{"compound": "Heusler TiFe₂Si(110) surface", "system": "thickness t = 9.9 Å", "method": "r2SCAN+rVV10", "surface energy [J/m²]": 3.3}
{"compound": "Rb₂CuF₅ (rubidium copper fluoride)", "space_group": "P4/mmm", "system": "neutral vacant rubidium site, 32-atom supercell, referenced to the pure elements", "method": "vdW-DF-cx", "remark": "doubtful: it includes the strain energy of another functional's geometry", "defect formation enthalpy ΔH_f [eV]": 6.7}